Ta5Nb4Pd2 (space group C2/m, no. 12) was studied in DFT (r2SCAN), where its Vzz at the Pd nucleus equals 9.93 ×10²¹ V/m², its EFG asymmetry parameter η at the Pd site equals 0.25, its magnitude of CQ(Pd) equals 158 MHz and its highest NQR transition frequency for Pd equals 47.0 MHz.
Within r2SCAN+U shifted to the HSE06 gap, CoCrPaO6 (space group P-1, no. 2) is found to have a principal index of refraction at λ = 589 nm with vibration direction 15° from c of 2.43, a principal refractive index at 589 nm (56° from a) of 2.64 and an index of refraction at 33° to the b-axis for a wavelength of 589 nm of 2.66.
Within DFT (r2SCAN), HoNiGe3 (space group Cmmm, no. 65) is found to have an imaginary part of the interband dielectric function at 0.5 eV of 31, an imaginary part of the interband dielectric function at 0.75 eV of 27, an imaginary part of the interband dielectric function at 1 eV of 21, an imaginary part of the interband dielectric function at 1.25 eV of 26, an imaginary part of the interband dielectric function at 1.5 eV of 24 and an imaginary part of the interband dielectric function at 2 eV of 22.
CeYSeS (space group R3m, no. 160) was studied in DFT (r2SCAN), where its L* (CIELAB colour) equals 75, its redness (a*) equals -2, its CIELAB yellow-blue coordinate b* equals 23 and its C*ab equals 23.
Within r2SCAN+rVV10, MnAt2 (space group P-3m1, no. 164) is found to have an electron effective mass in the ab plane of 1.5 m_0 and a me* along c of 16 m_0.
AmSiF7 (space group P21, no. 4) was studied in r2SCAN shifted to the HSE06 gap, where its photon energy hν at the 1 per micron onset of direct absorption equals 3.71 eV, its calculated absorption onset energy minus bandgap equals 0.00 eV, its photon energy hν at the 10 per micron onset of direct absorption equals 8.52 eV, its 589 nm absorption coefficient due to k-conserving transitions equals 0.00 per μm and its ideal PCE at 0.5 μm absorber thickness (direct transitions only) equals 0.5 %.
CrNiSi (space group Pnma, no. 62) was studied in DFT (r2SCAN), where its plasma energy equals 1.88 eV, its Fermi-surface rms average of vF equals 1.92 ×10⁵ m/s, its bulk resistivity × electron mean free path equals 30.1 ×10⁻¹⁶ Ω m², its minimum plasma frequency equals 1.29 eV, its maximum plasma energy ħω_p equals 2.69 eV and its resistivity–mean free path product along the best axis equals 15.4 ×10⁻¹⁶ Ω m².
Within r2SCAN+rVV10, C15H6CuN7S (space group Pmn21, no. 31) is found to have an occupation n_1s per H atom of 0.6, a normalized first moment of the occupied H 1s projected density of states about the VBM of -7.40 eV, an occupation n_3p per S atom of 4.4 and a normalized first moment of the occupied S 3p projected density of states about the VBM of -3.30 eV.
Rb3K2ReO6 (space group C2/m, no. 12) was studied in DFT (r2SCAN), where its nearest-neighbour Re–O distance equals 1.90 Å, its nearest-neighbour K–O distance equals 2.69 Å and its nearest-neighbour Rb–O distance equals 2.72 Å.
Within DFT (r2SCAN), Zr4MnNiP2 (space group Pm, no. 6) is found to have a mean Bader charge on zirconium atoms of 1.40 e, a mean Bader charge on manganese atoms of -0.90 e, a mean Bader charge on nickel atoms of -1.30 e and a mean Bader charge on phosphorus atoms of -1.71 e.
Within r2SCAN+rVV10, inverse perovskite Ba3PbO is found to have a solar absorptance of an opaque sample of 60 %, a visible transmittance T_vis at a film thickness of 10 nm of 35 % and a mean imaginary part of the interband dielectric function from 800 to 2500 nm of 12.
Within r2SCAN+rVV10, TlNF (space group P21/c, no. 14) is found to have a Vzz at the F nucleus of 0.88 ×10²¹ V/m² and an EFG asymmetry parameter η at the F site of 0.02.
NaIrCl4 (space group C2/m, no. 12) was studied in r2SCAN+rVV10, where its distance to the convex hull equals 48 meV per atom, its cohesive energy equals 3.51 eV atom⁻¹, its calculated density equals 4.47 g/cm^3 and its formation energy with SOC equals -1.189 eV atom⁻¹.
Ca2H2(CN2) (space group P-3m1, no. 164) was studied in DFT (r2SCAN), where its occupation n_2p per C atom equals 1.9, its normalized first moment of the occupied C 2p projected density of states about the VBM equals -4.85 eV, its occupation n_2p per N atom equals 4.1, its normalized first moment of the occupied N 2p projected density of states about the VBM equals -3.19 eV, its occupation n_1s per H atom equals 1.7 and its normalized first moment of the occupied H 1s projected density of states about the VBM equals -1.57 eV.
CsYbSe2 (space group P63/mmc, no. 194) was studied in r2SCAN+rVV10, where its average Bader volume per Cs atom equals 36.6 Å^3, its average Bader volume per Yb atom equals 15.6 Å^3 and its average Bader volume per Se atom equals 36.7 Å^3.
Within r2SCAN+rVV10, C16H36Ag2N8O8 (space group P-1) is found to have an effective hole mass along a direction 12° from the a axis of 5.3 m_0 and a mh* (16° from b) of 18 m_0.
LaNi2In (space group Pmma, no. 51) was studied in DFT (r2SCAN), where its density of states at the Fermi level equals 0.51 per eV per atom.
Ti2I3Br (space group Pmn21, no. 31) was studied in r2SCAN+U+rVV10, where its cell volume per atom equals 33.0 Å3/atom.
MgS (space group R3m, no. 160) was studied in hybrid DFT (HSE06), where its calculated energy band gap equals 4.53 eV.
Within DFT (r2SCAN), Sr3Au4Al4 (space group Immm) is found to have a L* (CIELAB colour) of 76, a redness (a*) of 4, a CIELAB yellow-blue coordinate b* of 5 and a C*ab of 6.
Within DFT (r2SCAN), Zr3Ni4 (space group R-3, no. 148) is found to have a L* (CIELAB colour) of 78, a redness (a*) of -2, a CIELAB yellow-blue coordinate b* of 0.00 and a C*ab of 2.
MoPd9Ag2 (space group P4/mmm, no. 123) was studied in DFT (r2SCAN), where its Vzz at the Mo nucleus equals 1.11 ×10²¹ V/m², its EFG asymmetry parameter η at the Mo site equals 0.00, its magnitude of CQ(Mo) equals 0.590 MHz, its highest NQR transition frequency for Mo equals 0.177 MHz, its Vzz at the Ag nucleus equals 1.23 ×10²¹ V/m² and its EFG asymmetry parameter η at the Ag site equals 0.00.
Ca2Pt2Cu (space group Immm, no. 71) was studied in DFT (r2SCAN), where its calculated energy band gap equals 0.00 eV.
Rb4PtO4 (space group C2/m) was studied in DFT (r2SCAN), where its average Bader volume per Rb atom equals 25.8 Å^3, its average Bader volume per Pt atom equals 19.4 Å^3 and its average Bader volume per O atom equals 16.8 Å^3.